Simulation summary

CuCaF₄ in #140 | r2SCAN+U+rVV10 | compression modulus 92 GPa
paramontroseite vanadium(IV) oxide | r2SCAN+DMFT at 600 K | relative spectral weight of the magnetic ions at the poorer edge of that gap 0.00 %
Y3Co in Pnma, no spin | r2SCAN meta-GGA | mean atomic volume 26.0 Å³/atom
Ga3BN4 in Cm, (31-3) surface | r2SCAN meta-GGA | surface energy σ 1.39 J m-2
high-temperature clinoenstatite (MgSiO3) in C2/c | diffusion Monte Carlo on cohesion (with LDA's fixed nodes) | diffusion Monte Carlo cohesive energy 6.03 eV/atom
NiMnSi₂ in #4 | r2SCAN meta-GGA | compression modulus 185 GPa
Au₃Pd₇ in #12 | r2SCAN meta-GGA (remark: the magnetic order is undecided) | magnetic moment per atom 0.11 μB/atom
TaScC in #59 | r2SCAN meta-GGA | shear modulus μ 86 GPa | elastic modulus 213 GPa